According to ωB97X-D3(BJ), gaseous AuI (name: gold monoiodide) has a Au-I distance of 2.491 Å.